* La₄P₃Sb (space group Cmmm): DFT (PBEsol) softest optical mode frequency at q = 0 (negative if unstable) 76.52 1/cm
* VRh₂Cu (space group Ama2): DFT (PBEsol) softest optical mode frequency at q = 0 (negative if unstable) 89.63 1/cm, λ_e-ph 0.224, 300 K electron mean free path 6.200 nm